Computed values

| Compound | Symmetry | Case | Functional | Remark | Result |
|---|---|---|---|---|---|
| monoclinic ZrO2 | P21/c | Si on Zr's site next to Si on Zr's site, charge +1, C1 symmetry, local vibrational mode: the highest of 3, mainly a stretch of O-Si | PBEsol at r²SCAN's lattice | its lab check passed, but had no case like this | harmonic wavenumber for a supercell of 72 lattice sites with single-k-point sampling 887 1/cm |
| wurtzite AlN | P63mc | Na on Al's site, net spin 1 μB at charge -1 and 0 μB at charge -2 | DD-r²SCAN | such values missed their lab check | emission bandwidth at 0 K for electron capture by a center of charge -1 0.60 eV; 0 K emission peak width (FWHM) for capture of a VBM hole by the -2 charge state 0.52 eV |
| GaN(10-10) surface with each top-layer Ga capped by one NH2 and each top-layer N by one H | - | band of the N-H stretch of hydrogen-bonded NH bonded to Ga and Hf (one mode per cell) at the reacting site after the step N-H* + HfCl4 → N-HfCl3* + HCl, in-plane cell area of 1.0 nm² | r²SCAN+rVV10 | the product may have lower forms | avg. bond length (stretching bonds) 1.030 Å; k∥ (Cartesian, interatomic, along the bond) 35.8 eV/Å²; hydrogen-bonding distance r(H···N) 2.05 Å |
| ZrC | Fm-3m | (210) surface, 15.8 Å slab, relaxed in the 1×1 cell, cut between atomic planes 1.05 Å apart, with Zr and C outermost on both sides, for the Zr atom 0.01 Å below the outermost atom | r2SCAN | - | atomic displacement along the outward surface normal from the bulk-truncated position -0.12 Å; displacement parallel to the surface from the ideal bulk site 0.14 Å; QTAIM atomic charge 1.84 e; closest Zr-C contact 2.108 Å |